Simulation summary

Ca2Fe2O5 in Pnma | hybrid DFT (HSE06) | optical permittivity ε$_{opt}$ 4.33 | refraction index 2.08 | optical birefringence 0.054 | sub-bandgap reflectance 0.123 | electronic part of the polarisability (α$_{el}$) 14.1 Å³ per formula unit
monoclinic Na$_{2}$BeB$_{2}$O$_{5}$ in C2/c | hybrid DFT (HSE06) | optical permittivity ε$_{opt}$ 2.36 | refraction index 1.53 | optical birefringence 0.106 | sub-bandgap reflectance 0.045 | electronic part of the polarisability (α$_{el}$) 7.63 Å³ per formula unit
orthorhombic BiMnSe$_{2}$Br in Pnma | r2SCAN+rVV10 and PBEsol+U | optical permittivity ε$_{opt}$ 10.2 | ionic dielectric constant ε$_{ion}$ 16.3 | refraction index 3.19 | optical birefringence 0.454 | sub-bandgap reflectance 0.273 | electronic part of the polarisability (α$_{el}$) 22.9 Å³ per formula unit
tetragonal BaYSe$_{2}$F in P4/mmm | r2SCAN and r2SCAN+rVV10 | optical permittivity ε$_{opt}$ 5.06 | ionic dielectric constant ε$_{ion}$ 21.0 | refraction index 2.25 | optical birefringence 0.317 | sub-bandgap reflectance 0.148 | electronic part of the polarisability (α$_{el}$) 18.4 Å³ per formula unit